compound & space group & case & method & result & experimental value \\
\hline
SnS$_2$ & P2$_1$/c, #14 & - & r²SCAN+rVV10 & mean distance from the Sn site to its 4 nearest neighbours 2.412 Å & - \\
ordered Sn$_{0.25}$Ge$_{0.75}$S$_{0.25}$Te$_{0.25}$Se$_{0.5}$ & Aem2, #39 & - & PET-MAD-S 1.6 (machine-learned potential) & volume 25.2 Å³/atom & - \\
ZnCoAl4O8 & F-43m & - & DFT (LDA) & calculated band gap 0.37 eV & - \\
C$_6$Cl$_2$N$_2$S$_4$ & P2$_1$/c, #14 & (001) biaxial strain, ε = +1.2% & r²SCAN+D4 & calculated band gap 0.92 eV & - \\
Hf$_4$Mn & I4/m, #87 & - & r²SCAN+rVV10 & formation energy 0.00 eV/atom & - \\
NiAs-type NbS & P6$_3$/mmc, #194 & pressure: 2.5 GPa & DFT (r2SCAN) & lattice constant a 3.280 Å; lattice constant c 6.614 Å; density 6.736 g/cm³; mean distance to the nearest neighbour 2.514 Å; shortest distance from Nb to its first shell of neighbours 2.514 Å; longest distance from Nb to its first shell of neighbours 2.514 Å & NbS (NiAs type, P63/mmc) at ambient pressure: a = 3.32, c = 6.46 Å (298 K) \\
CoNi$_3$Si$_4$ & Pmc2$_1$, #26 & (001) biaxial strain, ε = -1.5% & DFT-PBEsol & volume 11.5 Å³/atom & - \\
Y$_{12}$TlSn$_3$ & P4/mmm, #123 & - & hybrid DFT (HSE06) & density of states within about 0.4 eV of the Fermi level 1.116 states/eV per atom & - \\